Within PBEsol, the AlAg2Au5(100) surface (No. 55) (8.4 Å film) is found to have a mean distance to the closest neighbouring atom of 2.656 angstrom, a distance between the top and bottom atomic planes of the slab of 7.463 angstrom and a separation of the closest pair of atoms of 2.562 angstrom.
Within r2SCAN, the In2Ag2Au7(110) surface (No. 12) (18.6 Å film) is found to have a mean distance to the closest neighbouring atom of 2.774 angstrom, a distance between the top and bottom atomic planes of the slab of 17.28 angstrom and a separation of the closest pair of atoms of 2.703 angstrom.